Simulation summary

| crystal | space group | case | functional | remark | result | experiment |
|---|---|---|---|---|---|---|
| titanium manganese silicide (Ti2Mn3Si) | P6_3/mmc | (10-13) slab | r²SCAN | - | surface energy σ 2.3 J/m² | - |
| Ti2AsTe2 | R-3m | - | r²SCAN | - | bulk elastic modulus 32 GPa | - |
| Tc-Co-In compound TcCo5In2 | I4/mmm | - | r²SCAN | - | maximum on-site magnetic moment 2.29 μB; spontaneous magnetization 1.01 T; absolute DOS spin polarization at E_F 25 %; magnetic energy difference ΔE = E_other − E_FM (lowest-energy other order) 23 meV per magnetic atom | - |
| copper mercury indium selenide (CuHg2InSe4) | Cm | - | HSE06 | - | calculated VBM–CBM gap 0.2 eV | - |
| Nb2AlC MAX phase | P63/mmc | (10-10) surface | RPBE | - | ΔE_N (RPBE) -1.48 eV | - |
| zirconium platinum silicide (Zr2PtSi2) | C2/m | (20-1) slab, slab: large | r²SCAN | - | r²SCAN adsorption energy of O -2.347 eV | - |
| thorium cobalt germanide (ThCo2Ge2) | I4/mmm | (105) slab | r²SCAN | - | vacuum work function 3.8 eV | - |
| Sc2TeSe2 | Immm | - | HSE06 | - | valence-band N_v*K* at the HSE06 level 1.1; smallest principal hole effective mass (HSE06) 0.16 mₑ; largest principal hole effective mass (HSE06) 0.51 mₑ; minimum vertical separation between the two highest valence bands near the VBM (HSE06) 0.20 eV; assured N_v*K* for holes (HSE06) 1.1; assured hole density-of-states effective mass (HSE06) 0.30 mₑ | - |
| lead titanium oxide (PbTiO4) | I4_1md | - | r²SCAN | - | crystal density 7.27 g/cm3; energy relative to competing phases 75 meV/atom; cohesive energy (E_coh) 5.21 eV/atom | - |
| Mg-Fe-Ir compound MgFeIr | Cmcm | - | r²SCAN | - | maximum on-site magnetic moment 2.92 μB; spontaneous magnetization 0.00 T; absolute DOS spin polarization at E_F 0.00 %; magnetic energy difference ΔE = E_other − E_FM (lowest-energy other order) -101 meV per magnetic atom | - |
| orthorhombic BaCu2S2 | - | - | HSE06 | - | calculated smallest direct gap 2.07 eV; calculated band gap in the presence of spin-orbit coupling 2.06 eV | band gap = 2.3 eV (α) |
| AgSbSe | Pnma | temperature: 300 | r²SCAN | - | κ_L (avg., isotopically pure, 300 K, r2SCAN-BTE) 0.82 W/m-K; four-phonon contribution to the total scattering rate of heat-carrying phonons at room temperature (BTE, r2SCAN) 33.9 %; Λ at κ_cum/κ_L = 0.5 (r2SCAN phonon BTE, 300 K) 12.0 nm | - |
| Nb-Pd compound Nb3Pd | Pm-3n | - | r²SCAN | - | mean atomic volume 17 Å3/atom | - |
| sodium zinc indium telluride (NaZn2InTe4) | I-42m | - | HSE06+D3 | - | calculated smallest direct gap 2.07 eV; calculated band gap in the presence of spin-orbit coupling 1.76 eV; crystal density 5.15 g/cm3; energy relative to competing phases 75 meV/atom | - |
| β-Ca3Al2N4 | - | (100) slab | r²SCAN | - | surface energy σ 1.1 J/m² | - |
| sodium iridium silicide (NaIr2Si2) | I4/mmm | - | r²SCAN | - | shear elastic modulus 65 GPa; elastic modulus (E) 170 GPa | - |
| MgZnTi2O6 | R3 | (01-15) surface | r²SCAN+rVV10 | - | surface energy σ 1.4 J/m² | - |
| BiMg2O2(PO4) | Cmcm | - | a learned potential, on slabs that it relaxed and DFT didn't | - | weighted surface energy ⟨γ⟩ from the Wulff construction (slabs optimised with an ML potential, not with DFT) 0.98 J/m²; fractional contribution of the dominant facet family to the Wulff surface area, using MLFF-relaxed rather than DFT-relaxed slabs 54 %; flatness of the Wulff construction from slabs optimized with a machine-learned interatomic potential and not with DFT 1.01; Wulff shape elongation (MLIP-relaxed slabs, no DFT relaxation) 1.203; equilibrium morphology sphericity (slabs optimised by ML potential, not by DFT) 0.92 | - |
| scandium tantalum nitride (Sc2TaN3) | Pnma | - | r²SCAN | - | elongation of the Wulff shape 1; flatness of the minimum-surface-energy crystal shape 1.093; ⟨γ⟩_Wulff 1.49 J/m²; E_f of a 5 nm nanoparticle -1.740 eV/atom; equilibrium morphology sphericity 0.81 | - |
| hafnium zirconium nitride (Hf2Zr3N4) | C2/m | - | r²SCAN+rVV10 | - | heat of formation -1.8 eV/atom | - |
| NaSr8Mn15Sb16 | Cm | - | r²SCAN+rVV10 | the magnetic order is undecided | maximum on-site magnetic moment 4.31 μB; spontaneous magnetization 0.05 T; absolute DOS spin polarization at E_F 3 %; magnetic energy difference ΔE = E_other − E_FM (lowest-energy other order) -191 meV per magnetic atom | - |
| Sc3TlB | Pm-3m | (210) surface | PBEsol | - | surface energy σ 1.6 J/m² | - |
| barium copper nitride (BaCuN) | C2/c | - | r²SCAN | - | lowest E_f (antisite pair) 2.04 eV | - |
| Th-Fe-Co compound ThFe4Co | P-6m2 | (11-21) slab | r²SCAN | - | surface energy σ 2.0 J/m² | - |